BeSnAs2 (Pna21); G₀W₀@r²SCAN (with r²SCAN's spin-orbit coupling added); calculated least direct gap by G0W0 with spin-orbit coupling 1.35 eV; calculated excess of the least direct gap over the band gap by G0W0 with spin-orbit coupling 0.17 eV
CsWS3 (C2/m); G₀W₀@r²SCAN (with r²SCAN's spin-orbit coupling added); calculated least direct gap by G0W0 with spin-orbit coupling 2.56 eV; calculated excess of the least direct gap over the band gap by G0W0 with spin-orbit coupling 0.14 eV
GeSe (Ama2); G₀W₀@r²SCAN (with r²SCAN's spin-orbit coupling added); calculated least direct gap by G0W0 with spin-orbit coupling 1.66 eV; calculated excess of the least direct gap over the band gap by G0W0 with spin-orbit coupling 0.79 eV
LiGeO2F (Pm); G₀W₀@r²SCAN (with r²SCAN's spin-orbit coupling added); calculated least direct gap by G0W0 with spin-orbit coupling 5.24 eV; calculated excess of the least direct gap over the band gap by G0W0 with spin-orbit coupling 0.00 eV
Zn2ScSbO6 (R3); G₀W₀@r²SCAN (with r²SCAN's spin-orbit coupling added); calculated least direct gap by G0W0 with spin-orbit coupling 4.97 eV; calculated excess of the least direct gap over the band gap by G0W0 with spin-orbit coupling 0.02 eV
Bi8Mo7Se12S14 (R3); G₀W₀@r²SCAN (with r²SCAN's spin-orbit coupling added); calculated least direct gap by G0W0 with spin-orbit coupling 0.32 eV; calculated excess of the least direct gap over the band gap by G0W0 with spin-orbit coupling 0.00 eV
AuAlO2 (R-3m); G₀W₀@r²SCAN (with r²SCAN's spin-orbit coupling added); calculated least direct gap by G0W0 with spin-orbit coupling 2.51 eV; calculated excess of the least direct gap over the band gap by G0W0 with spin-orbit coupling 0.82 eV
Zn3Sn(CN2)4 (C2); G₀W₀@r²SCAN (with r²SCAN's spin-orbit coupling added); calculated least direct gap by G0W0 with spin-orbit coupling 4.59 eV; calculated excess of the least direct gap over the band gap by G0W0 with spin-orbit coupling 0.24 eV